Within r2SCAN+rVV10, the band of the bend of CH bonded to two C and Hf (the 6th highest in wavenumber of 6 such; 6 modes per cell) at the reacting site before the step O-Hf(C5H5)2Cl* + H2O → O-Hf(C5H5)2(OH)* + HCl (earlier: HfCp2Cl2 binds at O-H and loses Cl as HCl) on alpha-cristobalite SiO2 (101) surface carrying 4.9 × 10¹⁴ single silanols/cm² (1.6 nm² cell) (remark: not checked against measurements) is found to have an infrared band strength per cell for out-of-plane polarisation of 46 km/mol.